Calculated properties

1. a regular Ge-Ge bond near the interface of nitrided GeO2 on Ge(001), 1.1 Å into the Ge from interface 2: HSE06 (remark: one site in one model; one charge is only metastable; this method missed its lab check) +2/0 trap level above the germanium valence band edge -0.58 eV